Ti₃Ta₂NbW₃Al₃ [Cmm2] / PET-OMAD-S (machine-learned potential) / formation energy: -0.23 eV/atom
CaMgZnAl [F-43m] / LAK / formation energy: -0.13 eV/atom
VWRhNi [Pmmm] / RPA@r²SCAN (remark: doubtful: it includes the strain energy of another functional's geometry) / formation energy: -0.14 eV/atom
Mg₄MnSe₂Te₃ [Imm2] / vdW-DF2 (remark: not the ground state; doubtful: it includes the strain energy of another functional's geometry) / formation energy: -0.99 eV/atom
WNbSiGe [Pmm2] / vdW-DF-cx (remark: doubtful: it includes the strain energy of another functional's geometry) / formation energy: -0.12 eV/atom
Be₂Hg₅Te₇ [R3m] / HSE06 (remark: doubtful: it includes the strain energy of another functional's geometry) / formation energy: -0.26 eV/atom
LiHfRhGe [F-43m] / WC / formation energy: -0.74 eV/atom
Ca₄AsBiO [I4mm] / vdW-DF / formation energy: -1.81 eV/atom